First-principles data

| Formula | Symmetry | Case | Method | Result | measured |
|---|---|---|---|---|---|
| TiTa2W3 | P2/m | +2.4% biaxial strain in the (100) plane, other dimensions held | LAK | calculated energy band gap 0.00 eV | - |
| Y2GaInN4 | R3m | - | DFT (PBE) | hole conductivity effective mass (directional harmonic mean) 0.642 m_0 | - |
| GeO2 | C2/c | - | DFT (PBE) | E_f -1.59 eV atom⁻¹ | GeO2 (hexagonal, P3121): formation enthalpy = -551 kJ/mol (298 K) |
| Hf3ZrO8 | P-42m | -2% uniaxial strain along [001] | GLLB-SC | calculated Eg (direct) 7.388 eV | - |